Simulation summary

crystal; system; method; remark; result
RhCl(CO)2 adsorbed on Si-terminated MnP-type RhSi(011) (axes b < a < c) precovered with 7.6 CH3 per nm²; 1.58 nm² cell; RPBE//rev-vdW-DF2; "the same calculation in rev-vdW-DF2 missed its lab check on clean surfaces; the surface itself rearranges; the layer rearranges into a higher form than its reference, and a lower one may exist; the search may have missed a lower arrangement of the layer"; adsorption energy ΔE_ads (exothermic negative) 0.55 eV
SiMe3(NMe2) adsorbed on fluorinated α-Al2O3(0001), with 5.1 terminal F and 5.1 bridging F per nm²; coverage 0.73 per nm², intact; HSE06-D3//r2SCAN+rVV10; "not checked against measurements; a bond of the surface opens"; adsorbate binding energy E_b (more negative = stronger binding) -1.58 eV